Formula  Symmetry  System  Method  Remark  Result
(2×2)-O/Ru(0001) (0.25 ML, hcp hollow)  -  C atom (bonded to 3 H and C) of intact adsorbed butanal, areal coverage of 0.99 per square nanometer  RPBE ΔSCF on r2SCAN+rVV10 geometries  not checked against measurements  core-level C 1s binding-energy shift (relative to C bonded to 3 H and C in gaseous butanal, after adding the adsorbate-free surface's work function) -1.11 eV
InGaZnO₄  No. 10  vacancy–vacancy complex (V_O–V_In), Ga and Zn ordered in rows, charge 0, spin 1/2, on the In site with 6 O at a mean 2.19 Å and the O site with 3 In and 1 Zn at a mean 2.12 Å, about Cs symmetry, nucleus: Ga with 5 O at 1.87 to 2.17 Å, 4.81 Å from the atom with the most spin, mean of 2 alike  DD-PBE0 on HSE06 geometries  -  quadrupole coupling eQVzz/h of ⁶⁹Ga 8.63 MHz; net spin on the atom (in its Voronoi cell) 0.000 electrons